Calculated properties

LAK predicts that tritin tetraoxide (Sn<sub>3</sub>O<sub>4</sub>) (space group P2<sub>1</sub>/c) (+0.75% strain applied along the [001] axis) has a hole effective mass m<sub>h</sub>* harmonically averaged over directions of 2.076 m_e.
DFT (PBEsol) predicts that VCr<sub>2</sub>MgB<sub>4</sub> (space group Pmmm) has a wavenumber of the lowest-lying optical phonon at the Brillouin zone centre (negative if imaginary) of 203.0 cm^-1.
DFT (PBEsol) gives W<sub>2</sub>Pt<sub>3</sub> (space group I4/mmm) (lattice parameters set to V<sub>2</sub>Pt<sub>3</sub> values) a near-Fermi-level density of states (DOS, window half-width ≈ 0.2 eV) of 0.765 states/eV per atom.
HSE06+D3 gives WMo2Se6 (space group P-6m2) (+3% biaxial strain in the (0001) plane) a calculated electronic band gap of 1.0 eV.